Q: What does r2SCAN give for Ti2Zn [Cmcm]?
A: The D_calc is 5.56 g/cm^3.

Q: What does r2SCAN give for SrPtCuGe₂ [I4̄m2]?
A: The D_calc is 8.47 g/cm^3.

Task: estimate the r2SCAN result for YbAsO₄ [I4₁/amd].
Answer: D_calc 6.80 g/cm^3

Q: What does r2SCAN+rVV10 give for C₁₀H₆CdN₁₂ [I4₁/amd]?
A: The D_calc is 2.00 g/cm^3.

Q: What does r2SCAN give for La2TiAu3Ge4 [P-4m2]?
A: The D_calc is 9.54 g/cm^3.

Task: estimate the r2SCAN result for Cu₃Ge [Fm3̄m] (remark: elastically unstable).
Answer: D_calc 8.78 g/cm^3

Task: estimate the r2SCAN result for La2Au4Ge3Sb [P-4m2].
Answer: D_calc 10.5 g/cm^3

Task: estimate the r2SCAN result for La10NiSi5 [Fmm2].
Answer: D_calc 5.85 g/cm^3

Task: estimate the r2SCAN+rVV10 result for B1 PuTe.
Answer: D_calc 9.91 g/cm^3
When it is measured, the density is 10.33 g/cm³ (NaCl type, X-ray density).

Task: estimate the r2SCAN result for La2Ti2SiO9 [C2/m].
Answer: D_calc 5.18 g/cm^3

Task: estimate the r2SCAN result for In₅Sn [R32].
Answer: D_calc 7.20 g/cm^3

Q: What does r2SCAN+rVV10 give for Au₂SbF₈ [C2/m]?
A: The D_calc is 7.10 g/cm^3.

Task: estimate the r2SCAN result for CuSn2SeS3 [R-3m].
Answer: D_calc 5.12 g/cm^3

Q: What does r2SCAN give for Ca₂Au₃ [P4/mbm] (remark: elastically unstable)?
A: The D_calc is 9.61 g/cm^3.

Q: What does r2SCAN+rVV10 give for MgSe [P4₂/mnm] (remark: elastically unstable)?
A: The D_calc is 3.16 g/cm^3.
In experiments on MgSe (rock salt, Fm-3m), the density is 4.21 g/cm³.

Q: What does r2SCAN give for Ti6Ga2N [I4/mmm]?
A: The D_calc is 5.49 g/cm^3.

Q: What does r2SCAN give for La₆IrSn₂ [P6̄2m]?
A: The D_calc is 7.33 g/cm^3.

Q: What does r2SCAN give for Cu₃Si [P6₃/mmc]?
A: The D_calc is 7.29 g/cm^3.

Task: estimate the r2SCAN result for SrAu5Zn [I-4m2] (remark: elastically unstable).
Answer: D_calc 13.7 g/cm^3

Task: estimate the r2SCAN result for TlI-type AgCl (remark: elastically unstable).
Answer: D_calc 5.83 g/cm^3
Measurements on AgCl (cerargyrite, Fm-3m) find a density of 5.56 g/cm³ (given as specific gravity).

Q: What does r2SCAN give for La₅Rh₂Ga [I4/mcm] (remark: elastically unstable)?
A: The D_calc is 7.23 g/cm^3.

Task: estimate the r2SCAN result for KAgCr₂O₇ [Pnma] (remark: elastically unstable).
Answer: D_calc 3.67 g/cm^3

Q: What does r2SCAN+U give for CaCo(AsO4)F [C2/c]?
A: The D_calc is 4.31 g/cm^3.

Task: estimate the r2SCAN result for Fe14GaGe [Cmmm].
Answer: D_calc 8.02 g/cm^3

Q: What does r2SCAN give for Sc₃IrO₇ [C222₁] (remark: elastically unstable)?
A: The D_calc is 5.89 g/cm^3.

Task: estimate the r2SCAN result for Ca₃Pt₄Sn₄ [I4̄3m].
Answer: D_calc 8.45 g/cm^3

Q: What does r2SCAN give for CoPdSi [P4/nmm]?
A: The D_calc is 8.55 g/cm^3.

Q: What does r2SCAN give for CaGe₃S₄ [Cmcm]?
A: The D_calc is 3.62 g/cm^3.

Task: estimate the r2SCAN result for CaBiF₅ [C2/c].
Answer: D_calc 4.39 g/cm^3

Q: What does r2SCAN give for TiTa₅C₃ [C2/m]?
A: The D_calc is 13.2 g/cm^3.

Q: What does r2SCAN give for LaAg2Al [Pnma]?
A: The D_calc is 7.10 g/cm^3.

Q: What does r2SCAN+U give for SrLaFeTiO₆ [F4̄3m]?
A: The D_calc is 5.87 g/cm^3.